{"compound": "amorphous Al3O3N", "system": "reaction Al-O + NH3 → Al-NH2 + H-O of one molecule with one Al-O bond, at one 1.98 Å bond picked as typical, with the attacked Al bonded to 3 O and 2 N, and the leaving O to 3 Al at angles of 88° and 123° to the bond, before the molecule comes", "method": "r2SCAN+rVV10", "remark": "a learned potential made the glass", "Bader effective charge of the Al being attacked [e]": 2.47, "q_Bader(leaving O) [e]": -1.69}
{"compound": "Mo3Al", "space_group": "#223", "system": "Li in solid solution, chemical potentials bounded by the elemental phases or spontaneous vacancy formation, competing compounds not considered", "method": "PBEsol on r2SCAN geometries", "remark": "the same calculation in r2SCAN missed its lab check; this route is in doubt", "activation energy for Mo-vacancy-mediated diffusion at equilibrium under Mo-rich conditions, referenced to the most stable site [eV]": 6.75, "activation energy for Mo-vacancy-mediated diffusion at equilibrium under Al-rich conditions, referenced to the most stable site [eV]": 5.68}